First-principles data

compound, space group, method, remark, formation energy [eV/atom]
W4PtCuAl10, "I4/mmm, no. 139", r2SCAN meta-GGA, -, -0.17
Mg5Sc4, "I4/mmm, no. 139", r2SCAN meta-GGA, -, -0.04
MgZr2Mo, "P4/mmm, no. 123", DFT (PBEsol), -, -0.01
Co2Pt2NiRh2, "Pm, no. 6", BEEF-vdW, doubtful: it includes the strain energy of another functional's geometry, 0.08
Y2Pt6P, "C2/m, no. 12", HSE06 hybrid DFT, -, -1.15
NaLi3B4C4, "P-6m2, no. 187", WC, doubtful: it includes the strain energy of another functional's geometry, -0.26
Cu2SiSSe2, "Cmc2_1, no. 36", r2SCAN meta-GGA, -, -0.41
YSc2Al6, "P6/mmm, no. 191", PET-OMat-S (machine-learned potential), -, -0.46
CsCl-type LuCd, "Pm-3m, no. 221", rev-vdW-DF2, doubtful: it includes the strain energy of another functional's geometry, -0.27
Y2Ag2TeS3, "Cm, no. 8", PET-OMat-S (machine-learned potential), -, -1.23
TlCdInBr6, P312, HSE06 hybrid DFT, -, -1.03
Mg2Y6C, "C2/m, no. 12", DFT (PBEsol), -, -0.15
TaNbP2, Pc, DFT (PBEsol), -, -1.07
YCo2Ga2, "I4/mmm, no. 139", DFT-LDA, doubtful: it includes the strain energy of another functional's geometry, -0.50
Zr2TiPdTe8, "Pm, no. 6", r2SCAN meta-GGA, doubtful: it includes the strain energy of another functional's geometry, -0.78
Bi2Sb2Ga2Te9, C2/m, rev-vdW-DF2, -, -0.16